First-principles data

a-HfO₂ functionalized with OH at 6.7 groups/nm², Sn atom (bonded to 4 Cl, and to 2 O of the surface) of intact adsorbed SnCl4, adsorbate coverage of 0.84 per nm²
functional: r2SCAN+rVV10
remark: one small patch, and a learned potential made the glass
minimum Sn–Cl bond length: 2.36 angstrom
longest Sn–Cl bond length: 2.49 angstrom
distance from Sn to the nearest surface O atom: 2.11 angstrom
d_max(Sn–O_surf): 2.13 angstrom
vertical distance above the highest heavy atom of the adsorbate-free surface: 0.4 angstrom